Mg2Pt9Ga in P4/mmm, neutral antisite Ga on the Mg sublattice (GaMg), supercell of 24 atoms
functional: DFT-PBEsol
density of states within about 0.4 eV of the Fermi level: 0.672 states/eV per atom

HfZr2TiN4 in P-6m2, W substituting for Ti, 1 in 4
functional: BLYP
density of states within about 0.4 eV of the Fermi level: 0.334 states/eV per atom

TiGe3O8 in P2/m, neutral O vacancy defect (VO) (site 4 of 4), 48-atom cell, chemical potentials of the pure elements
functional: r²SCAN+D3(BJ)
defect formation energy: 5.48 eV

6H-BaRuO3 in P63/mmc, La substituting for Ba (site 1 of 2), 1 in 6
functional: mBEEF
density of states within about 0.4 eV of the Fermi level: 0.611 states/eV per atom

ScTa2Ru in Immm
functional: DFT-PBEsol
density of states within about 0.2 eV of the Fermi level: 0.743 states/eV per atom
mean Fermi velocity: 4.012 10⁵ m/s
shear modulus (Hill average): 83.42 GPa
Young's modulus (Hill average): 216.4 GPa
Poisson's ratio (Hill average): 0.297
longitudinal speed of sound in a polycrystal: 4.825 km/s

Fe3O4 in Amm2, Re substituting for Fe (site 1 of 2), 1 in 18
functional: DFT-HSE06
density of states within about 0.4 eV of the Fermi level: 0.068 states/eV per atom
spin polarisation near the Fermi level: -53.25 %
net spin moment of the cell: 1 μB
largest spin moment on one atom: 4.059 μB

Te3Se4 in C2/m, neutral antisite Se on the Te sublattice (SeTe) (site 1 of 2), supercell of 35 atoms, under tellurium-rich conditions
functional: PET-OMat-S+D3(BJ) (machine-learned potential)
defect formation energy: 0.09 eV

Cs2CuAuCl6 in I4/mmm
functional: MACE-MPA-0 (machine-learned potential)
energy of formation: -1.24 eV/atom

Pb3Sn2S5 (100) in C2/m, 10.6 Å thick film
functional: r²SCAN+rVV10
ionization energy: 5.06 eV

InBP2 in P3m1, (11-20) surface, 5.4 Å film
functional: DFT-PBEsol
ionization energy: 4.93 eV

MnB3 in C2/m
functional: WC
net moment: 0.23 μB/atom

Au4InBiSb2 in I4/mmm, Pb substituting for Bi, 1 in 4
functional: DFT-HSE06
substitution energy: -0.08 eV

Cs2MgI4 (100) in I4/mmm, 5.8 Å thick film
functional: PBEsol+D3
computed smallest direct gap: 3.398 eV

Ti3RhCo8 in P2/m
functional: DFT-PBEsol
remark: doubtful: two programs disagree under PBEsol
density of states within about 0.4 eV of the Fermi level: 1.326 states/eV per atom
spin polarisation near the Fermi level: -11.67 %

La2NiSn4 in Amm2
functional: DFT-r2SCAN
volume: 26.4 Å³/atom

BC2V6 in R-3
functional: r²SCAN-L
density of states within about 0.4 eV of the Fermi level: 0.716 states/eV per atom
energy of mixing from CV2 and BV2 in the P-3m1 structure: 2.229 meV/atom

YTiGe (100) in I4/mmm, 6.0 Å thick film
functional: DFT-PBEsol
surface energy: 1.73 J/m2

KSrNb2O6F in Immm, Hf atom occupying a Nb lattice site (HfNb), site fraction 1/8
functional: DFT-r2SCAN
remark: doubtful: the moment doesn't fit the electron count, so bands are partly filled on this k-mesh
computed widest gap near the Fermi level: 2.381 eV
computed gap between filled and empty levels: 0.000 eV

BaMgY2O5 (100) in Immm, 7.5 Å thick film
functional: DFT (LDA)
electron affinity: 1.90 eV

In4GaAl3Sb8 in Cm
functional: DFT-r2SCAN
energy of formation: -0.24 eV/atom

AcZnAsO in P4/nmm
functional: DFT-HSE06
lattice constant a: 4.182 Å
lattice constant c: 9.344 Å
density: 7.789 g/cm³
mean distance to the nearest neighbour: 2.519 Å
shortest distance between two atoms: 2.454 Å

RhPt4Al5 in P4/m, (101) surface, 5.6 Å film
functional: DFT-PBEsol
surface energy: 1.72 J/m2

Mg2PdAu4Zn in P4/mmm, neutral Pd-on-Au antisite, 32-atom cell, from the pure elements
functional: mBEEF
remark: doubtful: it includes the strain energy of another functional's geometry
defect formation energy: -0.20 eV

YAl in Cmcm, (001) surface, 8.8 Å film
functional: rev-vdW-DF2
work function: 3.72 eV